* oxygen interstitial (O_i) in amorphous In-Ga oxide with In:Ga = 1:1: DD-PBE0 (remark: a learned potential made the glass; not checked against measurements, and a related check on crystals missed) spread (1σ) of the 0/-2 defect transition level over sites 0.21 eV, standard deviation of ε(0/-2) − E_VBM across sites 0.21 eV